PET-OMAD-S (machine-learned potential) gives Mg2PbZnTe4 [Cm] (remark: without LO-TO splitting) a top optical phonon of 257 cm⁻¹. DFT (PBEsol) predicts that GeSiO4 [I41md] (+3% biaxial strain in the (001) plane) (remark: without LO-TO splitting) has a top optical phonon of 826 cm⁻¹. MACE-MPA-0 (machine-learned potential) gives Pt5Zn3 [R-3m] (remark: without LO-TO splitting) a top optical phonon of 194 cm⁻¹. PET-MAD-S 1.6 (machine-learned potential) predicts that Rb2Sc2Sb2S [I4/mmm] (remark: without LO-TO splitting) has a top optical phonon of 376 cm⁻¹. MACE-MPA-0 (machine-learned potential) predicts that Zr2MnIr2CoAl2 [P-4m2] (remark: without LO-TO splitting) has a top optical phonon of 305 cm⁻¹. r2SCAN+D3(BJ) gives C4H2N2O4 [P21/c] (at 1.5 GPa) (remark: without LO-TO splitting) a top optical phonon of 3276 cm⁻¹. PET-OMat-S (machine-learned potential) gives ScHf5N4 [C2/m] (remark: without LO-TO splitting) a top optical phonon of 531 cm⁻¹. r2SCAN meta-GGA predicts that cesium iodate [R3m] (-2.4% biaxial strain in the (0001) plane) (remark: without LO-TO splitting) has a top optical phonon of 769 cm⁻¹. PET-MAD-S 1.6 (machine-learned potential) gives MgZr3O [Cmcm] (remark: without LO-TO splitting) a top optical phonon of 437 cm⁻¹. PET-OMat-S (machine-learned potential) predicts that Y4AuAl3 [Pmm2] (remark: without LO-TO splitting) has a top optical phonon of 311 cm⁻¹. r2SCAN meta-GGA gives Sr2Au3ZnGa4 [P-4m2] (remark: without LO-TO splitting) a top optical phonon of 181 cm⁻¹. DFT-LDA predicts that KHCl2 [R-3m] (remark: without LO-TO splitting) has a top optical phonon of 1280 cm⁻¹. MACE-MPA-0+D3(BJ) (machine-learned potential) gives C12H4N4S3 [Pna21] (at 1.5 GPa) (remark: without LO-TO splitting) a top optical phonon of 3147 cm⁻¹. rev-vdW-DF2 gives HfTiS2Se2 [P-3m1] (remark: without LO-TO splitting) a top optical phonon of 333 cm⁻¹. SevenNet-0 (machine-learned potential) gives CaInAlSe4 [I-4] (remark: doubtful: it relaxed to a cell whose proportions differ from the given one's by over 8%; without LO-TO splitting) a top optical phonon of 355 cm⁻¹. MACE-MPA-0 (machine-learned potential) predicts that Ta5WMo4 [P4/mmm] (remark: without LO-TO splitting) has a top optical phonon of 227 cm⁻¹. Stillinger-Weber (force field) gives Zn5HgSSe5 [R3] (remark: without LO-TO splitting) a top optical phonon of 415 cm⁻¹. r2SCAN meta-GGA predicts that a sheet of TiSSe (+4% uniaxial strain in its plane, at right angles to a shortest lattice vector) (remark: without LO-TO splitting) has a top optical phonon of 356 cm⁻¹. HSE06 hybrid DFT gives Ba2GaO4 [I4/mmm] (remark: without LO-TO splitting) a top optical phonon of 482 cm⁻¹. r2SCAN meta-GGA predicts that HgCdSTe [R3m] (-2% biaxial strain in the (0001) plane) (remark: without LO-TO splitting) has a top optical phonon of 259 cm⁻¹. DFT (PBEsol) gives VCuGa2 [P4/mmm] (remark: without LO-TO splitting) a top optical phonon of 287 cm⁻¹. GFN1-xTB (tight binding) gives GaAl4As5 [I-4m2] (remark: without LO-TO splitting) a top optical phonon of 369 cm⁻¹. GFN1-xTB (tight binding) gives Si3Ge5 [P-43m] (remark: without LO-TO splitting) a top optical phonon of 326 cm⁻¹. SevenNet-0 (machine-learned potential) predicts that ZrNi2Ge [P63/mmc] (remark: without LO-TO splitting) has a top optical phonon of 203 cm⁻¹.